DFT results

zinc-blende aluminum arsenide, under an applied pressure of 1 GPa by HSE06 => calculated VBM–CBM gap 2.11 eV [experiment: AlAs (zincblende, F-43m) at ambient pressure: band gap = 2.15 eV (300 K, indirect)]